## Ge<sub>8</sub>S<sub>2</sub>Te<sub>5</sub>Se, 2D form
DFT-LDA results
remark: doubtful
ionization potential: 4.3 eV

## HfZrS<sub>4</sub> (space group C2/m, No. 12), 2D form, 1L nanosheet
PBE0@PBE results
calculated min. direct gap: 2.775 eV

## (010)-oriented Na<sub>2</sub>SeO<sub>4</sub> surface (space group Fddd, No. 70), 12.9 Å slab
vdW-DF-cx results
CBM depth below vacuum: 3.6 eV

## Si (space group P-1), B substituting for Si (site 2 of 4), 1 in 32
DFT (PBE) results
substitution energy E<sub>sub</sub>: 1.1 eV